| formula | system | theory | remark | result |
|---|---|---|---|---|
| reaction Co(Cp)* → Co* + (Cp)* on Co(0001) | - | rev-vdW-DF2 | the saddle has no imaginary mode on a rigid slab | Co-C distance in the transition state (breaking bond) 2.63 Å; net Bader charge on the adsorbate in the transition state -0.45 e; zero-point correction to the forward barrier -0.11 eV |
| surface reaction Co(CO)4(ad) → Co(CO)3(ad) + CO(ad) on Si-terminated CoSi2(111) after deposition of 16.1 Si atoms/nm² | cell cross-section 1.12 nm^2 | rev-vdW-DF2 | the barrier may be too high, as the path starts above the reactants' lowest state | Co-C distance in the transition state (breaking bond) 3.03 Å; magnitude of the transition state's imaginary frequency (rigid slab) 46 cm-1; net Bader charge on the adsorbate in the transition state -0.68 e; zero-point correction to the forward barrier -0.04 eV |
| dissociation step *Co(CH2CHCH2)(CO) → *Co(CH2CHCH2) + *CO on the (110) facet of CoAl terminated by both Al and Co | - | rev-vdW-DF2 | the program warned about an electronic state | Co-C distance in the transition state (breaking bond) 2.59 Å; magnitude of the transition state's imaginary frequency (rigid slab) 40 cm-1; net Bader charge on the adsorbate in the transition state -1.40 e; zero-point correction to the forward barrier -0.05 eV |